| crystal | space group | case | method | result |
|---|---|---|---|---|
| Cr2W4NbZrN4 | No. 107 | uniaxially strained by +2.4% along [001], zero transverse strain | PBEsol | density of electronic states g(E) within roughly 0.4 eV on either side of the Fermi level 0.371 states/eV per atom; applied uniaxial stress (σ > 0 for tension) 11.83 GPa |
| Ni3CoV4Si4 | No. 25 | - | HISS | density of electronic states g(E) within roughly 0.4 eV on either side of the Fermi level 0.251 states/eV per atom |